Computed values

compound & space group & case & method & remark & result \\
\hline
a-InGaZnO$_{4}$ at a low density of 5.24 g/cm³ & - & O atom (bonded to 1 In, 1 Ga and 1 Zn; 2.70 Å from the defect) at interstitial H (charge -1; as H on metal; nearest metals Zn at 1.8 Å, In at 1.9 Å, In at 2.8 Å, Ga at 2.8 Å and In at 3.1 Å) & r²SCAN & such values missed their lab check; a learned potential made the glass; usually not the lowest form at this charge; the sign means little, as η is near 1 & ¹⁷O QCC (C_Q) 4.50 MHz; η (EFG) 0.93 \\
nitrogen substituting for oxygen in amorphous indium gallium zinc oxide (In:Ga:Zn = 1:1:4) & - & - & HISS & a learned potential made the glass; not checked against measurements, and a related check on crystals missed; a single hole may be bound too weakly & site-to-site variation (standard deviation) of the +1/0 defect level 0.47 eV; site-to-site variation (standard deviation) of the 0/-1 defect level 0.36 eV; site-to-site standard deviation of the charge transition level ε(+1/0) relative to the VBM 0.45 eV; site-to-site standard deviation of the charge transition level ε(0/-1) relative to the VBM 0.37 eV \\
CH$_{2}$CO_ads on molybdenum (110) & - & - & detailed balance with unit sticking on optB88-vdW//rev-vdW-DF2 & the same calculation in rev-vdW-DF2 missed its lab check on binding energies & base-10 logarithm of the desorption rate constant in s⁻¹ at 200 °C -11.2; base-10 logarithm of the desorption rate constant in s⁻¹ at 300 °C -6.2; base-10 logarithm of the desorption rate constant in s⁻¹ at 400 °C -2.6 \\
amorphous SiOCN with 11 at.% H (Si$_{40}$O$_{40}$N$_{18}$C$_{10}$H$_{14}$ model) & - & reaction Si-N + H2 → Si-H + H-N of one molecule with one Si-N bond, for one typical Si–N bond of length 1.71 Å, Si bound to 1 O and 3 N, departing N bound to 3 Si, Si–N–Si angles of 117° and 135° to this bond & r2SCAN on r2SCAN+rVV10 geometries & barely checked against measurements; the glass is a bond-switching model; probably about 0.2 eV too low, to judge by coupled cluster on molecules; the attacked bond doesn't fully break; a higher saddle may lie on the way & E(TS) − E(free molecule) − E(empty glass) 2.83 eV; reaction barrier measured from the molecule's most stable state beside the bond 1.24 eV \\
CuAl2 & I4/mcm & - & r²SCAN & not checked against measurements & ballistic conductance per cross-sectional area of the bulk crystal for [110] transport at room temperature 0.875 ×10¹⁵ S/m² \\
HF attack in aqueous solution that breaks the Si–Si bond of SiF$_{2}$-Si on a (100)-type edge of a ten-atom silicon cage passivated with hydrogen & - & with 3 extra explicit water molecules and 1 M etchant, via an associative route & r2SCAN-D4/SMD//B3LYP-D4 & this method missed its lab check; in ωB97M-V/SMD it lies below a neighboring minimum, so is no barrier from that side & activation free energy ΔG‡ from the isolated reactants to TS1 at 25 °C (H transfer with formation of the Si-F bond) 30.9 kJ mol⁻¹ \\
overlayer of CH$_{3}$ species on the ScSi(010) slab terminated by both Sc and Si atoms (bulk axes c < a < b) & - & 1.16 nm² of surface per periodic cell & rev-vdW-DF2 & not checked against measurements & ΔE$_{ads}$ per adsorbate (mean, 0.9 nm^-2, negative = exothermic) -2.32 eV; ΔE$_{ads}$ per adsorbate (mean, 3.4 nm^-2, negative = exothermic) -2.35 eV; ΔE$_{ads}$ per adsorbate (mean, 5.2 nm^-2, negative = exothermic) -2.17 eV; ΔE$_{ads}$ per adsorbate (mean, 6.9 nm^-2, negative = exothermic) -2.07 eV; ΔE$_{ads}$ per adsorbate (mean, 8.6 nm^-2, negative = exothermic) -1.87 eV; ΔE$_{ads}$ per adsorbate (mean, 13.8 nm^-2, negative = exothermic) -1.21 eV \\
cubic Rh & #225 & - & PBEsol + non-self-consistent spin-orbit coupling on rescaled r2SCAN geometries & not checked against measurements & ballistic conductance per cross-sectional area of the bulk crystal for [1$\bar{2}$1] transport at room temperature 2.28 ×10¹⁵ S/m² \\